Ba2 Mg1 Sr1 (space group Cmmm) by r²SCAN => V/N 51.9 Å³ per atom
Al4 As2 N1 P1 (space group P-42m), +1% biaxial strain in the (001) plane by GGA-PBEsol => V/N 18.5 Å³ per atom
Al2 As3 Ga2 Sb1 (space group Cmm2) by r²SCAN => V/N 24.4 Å³ per atom
Ru1 Ti5 (space group Cmmm), +3% uniaxial strain along [100] by CHGNet 0.3.0 (machine-learned potential) => V/N 16.5 Å³ per atom
Fe1 Ru1 Sn1 Zr1 (space group F-43m), +2.4% uniaxial strain along [110] by r2SCAN+rVV10 => V/N 15.9 Å³ per atom
Ag1 B2 Cu1 S2 Se2 (space group C2), +0.8% biaxial strain in the (010) plane by r²SCAN => V/N 16.6 Å³ per atom
hexagonal osmium monoboride by HSE => V/N 10.2 Å³ per atom
Cu1 Ir1 Nb1 W1 (space group Pmm2) by BEEF-vdW => V/N 15.2 Å³ per atom